Simulation summary

[transition-state theory on HSE06-D3(BJ)//r2SCAN+rVV10 with a ωB97M-V cluster correction] amorphous SiO2 surface with 1.4 free OH/nm², etch step (*O)3Si(OH) + HF(g) → (*O)3SiF + H2O(g) (HF replacing OH), Si site with initial Si-O bond lengths of 1.62, 1.63, 1.65 and 1.66 Å, cleavage of the 1.62 Å bond, 1.45 nm² surface cell (remark: r2SCAN+rVV10 missed its lab check on barriers; one patch of a glass that a learned potential made; one site of one small amorphous model; the surface is metastable, as it has a lower form): log10 of the rate of crossing the barrier in s⁻¹ (from the gas at 1 Torr, per free site, 25 °C) = -8.0, log10 of the rate of crossing the barrier in s⁻¹ (from the gas at 1 Torr, per free site, 250 °C) = -3.6, log10 of the rate of crossing the barrier in s⁻¹ (from the gas at 1 Torr, per free site, 600 °C) = -1.2, log10 of the rate constant of crossing the barrier in s⁻¹ (from the adsorbed state, 25 °C) = -4.6, log10 of the rate constant of crossing the barrier in s⁻¹ (from the adsorbed state, 250 °C) = 2.4, log10 of the rate constant of crossing the barrier in s⁻¹ (from the adsorbed state, 600 °C) = 6.0
[transition-state theory on HSE06-D3(BJ)//r2SCAN+rVV10] (2×1) phase of H-covered Si(001), reaction SnCl4(g) + H* → SnCl3* + HCl(g) (exchange with a surface group; the two bonds swap partners) at a surface Ge atom next to Si, surface cell area 2.36 nm² (remark: not checked against measurements; a lower path may exist): log10 of the rate of crossing the barrier in s⁻¹ (from the gas at 1 Torr, per free site, 400 °C) = -3.5, log10 of the rate of crossing the barrier in s⁻¹ (from the gas at 1 Torr, per free site, 600 °C) = -2.1, log10 of the rate of crossing the barrier in s⁻¹ (from the gas at 1 Torr, per free site, 800 °C) = -1.2, log10 of the rate of crossing the barrier in s⁻¹ (from the gas at 1 Torr, per free site, 1000 °C) = -0.6, log10 of the rate constant of crossing the barrier in s⁻¹ (from the adsorbed state, 400 °C) = 4.0, log10 of the rate constant of crossing the barrier in s⁻¹ (from the adsorbed state, 600 °C) = 6.1
[transition-state theory on ωB97M-V//r2SCAN+rVV10 with a CCSD(T) cluster correction] (2×1) phase of H-covered Si(001), reaction AsH3(g) + H* → AsH2* + H2(g) (exchange with a surface group; the two bonds swap partners) at a surface Si atom, surface cell area 2.36 nm² (remark: not checked against measurements): log10 of the rate of crossing the barrier in s⁻¹ (from the gas at 1 Torr, per free site, 400 °C) = -13.3, log10 of the rate of crossing the barrier in s⁻¹ (from the gas at 1 Torr, per free site, 600 °C) = -9.5, log10 of the rate of crossing the barrier in s⁻¹ (from the gas at 1 Torr, per free site, 800 °C) = -7.1, log10 of the rate of crossing the barrier in s⁻¹ (from the gas at 1 Torr, per free site, 1000 °C) = -5.4, log10 of the rate constant of crossing the barrier in s⁻¹ (from the adsorbed state, 400 °C) = -5.5, log10 of the rate constant of crossing the barrier in s⁻¹ (from the adsorbed state, 600 °C) = -1.4
[transition-state theory on ωB97M-V//r2SCAN+rVV10 with a CCSD(T) cluster correction] beta-Si3N4 (0001) surface, 6.0 NH2/nm² + 6.0 NH/nm², reaction N-SiHCl2* + NH3 → N-SiHCl(NH2)* + HCl (co-reactant's ligand exchange; following N-H* + SiHCl3 → N-SiHCl2* + HCl; the grafted Si is bonded to one NH of the surface), surface cell area 1.50 nm² (remark: r2SCAN+rVV10 missed its lab check on barriers; the products lie above the transition state): log10 of the rate of crossing the barrier in s⁻¹ (from the gas at 1 Torr, per free site, 100 °C) = 0.2, log10 of the rate of crossing the barrier in s⁻¹ (from the gas at 1 Torr, per free site, 200 °C) = 0.6, log10 of the rate of crossing the barrier in s⁻¹ (from the gas at 1 Torr, per free site, 300 °C) = 0.9, log10 of the rate of crossing the barrier in s⁻¹ (from the gas at 1 Torr, per free site, 400 °C) = 1.1, log10 of the rate constant of crossing the barrier in s⁻¹ (from the adsorbed state, 100 °C) = 9.2, log10 of the rate constant of crossing the barrier in s⁻¹ (from the adsorbed state, 200 °C) = 10.2